Within a mean-field microkinetic model on optB88-vdW//rev-vdW-DF2 (worse than guessing on published processes), thermal ALD of TiSi2 films on a (021)-oriented, Si-terminated C49-TiSi2 substrate (axes a < c < b) by successive exposures to TiI4 and SiH4 (doses: 10 Pa for 2 s then 100 Pa for 10 s, with 5 s purges) (remark: this model missed its lab check; some by-products' volatility is assumed; no growth of TiSi2; that may be false, as this functional puts deposition too far uphill) is found to have a net Si growth per cycle (200 °C) of 0.092 atoms/nm² and a net Ti growth per cycle (200 °C) of 0.046 atoms/nm². thermal atomic layer deposition of WSi$_{2}$ from WOF$_{4}$ followed by Si$_{3}$H$_{8}$ on the Si-terminated (112) surface of tetragonal WSi$_{2}$ (doses: 10 Pa for 2 s then 100 Pa for 10 s, with 5 s purges) was studied in a mean-field microkinetic model on RPBE//rev-vdW-DF2 (worse than guessing on published processes) (remark: this model missed its lab check; some by-products' volatility is assumed; saturation is unsure, as dense layers rebuild the surface; no growth of WSi2; that may be false, as this functional puts deposition too far uphill), where its net Si growth per cycle (400 °C) equals 0.0081 atoms/nm² and its net W growth per cycle (400 °C) equals 0.00 atoms/nm². thermally activated (plasma-free) ALD of TaSi$_{2}$ on TaSi$_{2}$(10-12) with Si termination, half-cycles in the order Ta(CH$_{3}$)$_{3}$Cl$_{2}$, SiH$_{3}$Cl (doses: 10 Pa for 2 s then 100 Pa for 10 s, with 5 s purges) was studied in a mean-field microkinetic model on r²SCAN+rVV10//rev-vdW-DF2 (worse than guessing on published processes) (remark: this model missed its lab check; the model has no sink for the precursor's carbon, so any that stays limits growth; saturation is unsure, as dense layers rebuild the surface; no growth of TaSi2, with solid SiC favoured; that may be false, as this functional puts deposition too far uphill; not yet steady), where its net Si growth per cycle (300 °C) equals 0.012 atoms/nm², its net Ta growth per cycle (300 °C) equals 0.0061 atoms/nm², its net Si growth per cycle (400 °C) equals 0.00 atoms/nm² and its net Ta growth per cycle (400 °C) equals 0.00 atoms/nm².